Within transition-state theory on RPBE//r2SCAN+rVV10, the reaction SiH2* → Si* + H2(g) (elimination from an adsorbed fragment; the group's H leaves with one of its own H atoms) bridging neighbouring atoms of two dimers in one row (Ge and Ge) on hydrogen-passivated (2×1) reconstruction of the germanium (001) surface, outside the reaction site (2.56 nm² cell) (remark: not checked against measurements) is found to have a common logarithm of the reaction rate constant over the barrier (s⁻¹) at T = 300 °C of -2.1, a common logarithm of the reaction rate constant over the barrier (s⁻¹) at T = 400 °C of 0.2 and a common logarithm of the reaction rate constant over the barrier (s⁻¹) at T = 500 °C of 2.0.